DFT results

| compound | space group | case | method | remark | result | measured |
|---|---|---|---|---|---|---|
| Au3InPd4 | P-3m1 | - | PET-MAD-S 1.6 (machine-learned potential) | - | formation energy per atom 0.10 eV/atom | - |
| aluminum thiophosphate (AlPS$_{4}$) | I222, no. 23 | - | HSE06 | - | calculated minimum vertical band gap 3.741 eV | - |
| TlGaTeSe | Amm2, no. 38 | - | r²SCAN | doubtful: it includes the strain energy of another functional's geometry | energy relative to the ordered Ima2 structure -2.181 meV per atom | - |
| SnSi3 | P3m1 | on the lattice of GeSi3 | GGA-PBEsol | - | electronic DOS in a window of about ±0.2 eV centered on the Fermi energy 0.140 states/eV per atom | - |
| ordered Sn$_{0.5}$Ge$_{0.5}$Se$_{0.5}$Te$_{0.5}$ | - | sheet, +1.6% in-plane uniaxial strain perpendicular to the shortest lattice vector | PBE+D3(BJ) | - | calculated minimum vertical band gap 0.893 eV | - |
| rock-salt ZrC | Fm-3m | - | RPBE | - | single-crystal elastic constant C44 153.7 GPa | C44 159.3 GPa (single crystal, 298 K, carbon-deficient, ZrC0.89 to ZrC0.94) |
| MgZn2O3 | Imm2 | -1.6% biaxial strain in the (001) plane | PET-OMAD-S (machine-learned potential) | - | E(ε) − E(0) 2.070 meV per atom; average in-plane stress (tensile positive) -1.768 GPa | - |
| lead iron bismuth oxide (Pb$_{2}$FeBiO$_{6}$) | Fm-3m, no. 225 | under 7.5 GPa | TPSS | not the ground state; doubtful: the k-mesh, or the interpolation on it, may be too coarse | net magnetic moment μ 0.29 Bohr magnetons per atom | - |